Calculated properties

Compound	Space group	Theory	Formation energy per atom [eV per atom]
Sr2GaBiO6	C2/m	r²SCAN	-2.2
Mo2Al3	Fdd2	GGA-PBEsol	-0.1
Cs6OTe2	P-3m1	GGA-PBEsol	-1.1
Mo3Al2GaSb3	Fmm2	GGA-PBEsol	-0.2
Mg2Cd5Se7	R3m	GGA-PBEsol	-0.8
spinel ZnGa2O4	Fd-3m	r2SCAN+rVV10	-2.1
Al4Se3S	Cm	BEEF-vdW	-0.8
Sn2Si3	Cm	r²SCAN	0.1